Calculated properties

monoclinic Cd₄SiTe₆ in Cc, no. 9 | r²SCAN+rVV10 | magnetic moment 0.0 μB/atom
monoclinic BaSc₈C₄ in P2₁/m, no. 11 | r2SCAN meta-GGA | maximum local moment m_max 0.12 Bohr magnetons | saturation magnetic polarisation Js 0.00 T | absolute spin polarisation at the Fermi level 0.00 %
Cd2Sn2Sb3As in C2 | the study of doping limits (r²SCAN+rVV10, against HSE06's band edges) | depth of the n-type pinning level below the bottom of the conduction band -0.50 eV | lowest Fermi level attainable by p-type doping, referenced to the VBM -0.15 eV
trigonal LiMgHf₂B₆ in P-3m1, no. 164 | r2SCAN meta-GGA | mean atomic volume 11 Å3/atom
monoclinic Na₂Ta₅N₈ in P2/m, no. 10 | r2SCAN meta-GGA | mean atomic volume 12 Å3/atom
tetragonal HgBeS₂ in I-42d, no. 122 | DD-r²SCANH with spin-orbit coupling | excess of the smallest direct bandgap over the fundamental bandgap at the DD-r2SCANH level 0.00 eV
rhombohedral Na₂SiB₃ in R-3m, no. 166 | HSE06 hybrid DFT | calculated electronic band gap 1.6 eV
orthorhombic Li₄GeTeSe₃ in Pmn2₁, no. 31 | r²SCAN+rVV10 | ρ 3.61 g cm⁻³ | formation energy ΔEcp relative to the most competing phases 18 meV atom⁻¹ | cohesive energy per atom 3.36 eV atom⁻¹
Ti4Au2C2N in P-3m1, (0001) surface | r2SCAN meta-GGA | surface formation energy 0.9 J m⁻²
Zn2Hf5N4 in P63/mmc | r2SCAN meta-GGA | magnetic moment 0.0 μB/atom
CoAlSi2Te6 in R3 | r²SCAN+rVV10 | mean atomic volume 27 Å3/atom
hexagonal La₂Y₃Si₃C in P6₃/mcm, no. 193 | r2SCAN meta-GGA | ρ 4.90 g cm⁻³ | cohesive energy per atom 5.28 eV atom⁻¹ | total density of states (TDOS) at EF 0.675 per eV per atom
monoclinic CrSnF₇ in P2₁/c, no. 14 | r2SCAN meta-GGA | modulus of rigidity (G) 29 GPa | Young's modulus 66 GPa
Cs2SrTa2O7 in I4/mmm | r²SCAN+rVV10 | mean atomic volume 16 Å3/atom
triclinic Mg₁₀In₂O₁₃ in P-1, no. 2, spin-restricted | r2SCAN meta-GGA | enthalpy of formation -2.7 eV atom⁻¹
hexagonal Ta₄CN₃ in P-6m2, no. 187 | r2SCAN meta-GGA | enthalpy of formation -1.1 eV atom⁻¹
tetragonal CsLiS in P4/nmm, no. 129, (001) surface | r²SCAN+rVV10 | VBM depth below vacuum 2.2 eV
tetragonal Ba₃Ti₂O₇ in I4/mmm, no. 139 | r²SCAN+U+rVV10 | calculated electronic band gap 2.5 eV
Mn4FeGe3 in P-31m, (0001) surface | RPBE | O adsorption energy (RPBE) -0.24 eV
tetragonal Ca₃CdO₄ in I4/mmm, no. 139 | HSE06 hybrid DFT | HSE06 Fermi surface complexity factor for electrons 1 | HSE06 electron effective mass along the lightest direction 0.34 m0 | HSE06 electron effective mass along the heaviest direction 0.37 m0 | minimum vertical separation between the two lowest conduction bands near the CBM (HSE06) 2.09 eV | assured Nv*K* for electrons (HSE06) 1 | assured electron density-of-states effective mass (HSE06) 0.35 m0
orthorhombic Y₈Zr₄Co₅Al in Immm, no. 71 | r2SCAN meta-GGA | calculated electronic band gap 0.0 eV
monoclinic Ag₂CdGeTeSe₃ in Cm, no. 8 | r²SCAN+rVV10 | ρ 5.84 g cm⁻³ | formation energy ΔEcp relative to the most competing phases 40 meV atom⁻¹ | cohesive energy per atom 3.08 eV atom⁻¹
hexagonal Hf₃Ti₅V in P-62m, no. 189 | r2SCAN meta-GGA | magnetic moment 0.1 μB/atom
wurtzite ZnO in P63mc | r2SCAN meta-GGA | calculated electronic band gap 1.2 eV; vs measured: band gap = 3.44 eV (0 K, direct)
orthorhombic NbMnCo₂ in Imm2, no. 44, (110) surface | r2SCAN meta-GGA | surface formation energy 2.5 J m⁻²
orthorhombic Re₂O₇ in Cmc2₁, no. 36, (010) surface | r2SCAN meta-GGA (remark: perhaps lowered by a distortion) | surface formation energy 0.1 J m⁻²
orthorhombic BiScS₃ in Pnma, no. 62 | r²SCAN+rVV10 | enthalpy of formation -1.3 eV atom⁻¹
monoclinic Cs₄TaAsS₃ in P2₁, no. 4 | HSE06+D3 | mean atomic volume 36 Å3/atom
trigonal MnNi₃Sn₂ in P-3m1, no. 164 | r2SCAN meta-GGA | maximum local moment m_max 3.89 Bohr magnetons | saturation magnetic polarisation Js 0.00 T | absolute spin polarisation at the Fermi level 0.00 % | energy of the lowest non-ferromagnetic order relative to the ferromagnetic state -44 meV per magnetic atom
B11 TiCu, (102) surface | r2SCAN meta-GGA | workfunction 4.2 eV
Ba3PdO4 in Pmmm | r2SCAN meta-GGA | mean atomic volume 18 Å3/atom
rhombohedral Mg₂HfZrO₆ in R3, no. 146 | r2SCAN meta-GGA | mean atomic volume 11 Å3/atom